Computed values

iridium (Fm-3m), I at a vacancy trap site, I adjacent to 12 Ir by r2SCAN meta-GGA (remark: not checked against measurements; the small cell strains the interstitial, raising its energy) -> vacancy trapping energy of interstitial iodine neglecting zero-point energy (positive when trapping is favorable) 9.52 eV, interstitial I–vacancy binding energy including zero-point energy (positive = attractive) 9.55 eV
titanium nitride (Fm-3m), V_Ti–I complex, I adjacent to 6 N and 4 Ti by RPBE on rescaled r²SCAN geometries (remark: not checked against measurements; the small cell strains the interstitial, raising its energy) -> vacancy trapping energy of interstitial iodine neglecting zero-point energy (positive when trapping is favorable) 4.32 eV, I–vacancy binding energy (relative to interstitial I, positive for attraction, with r2SCAN ZPE correction) 4.33 eV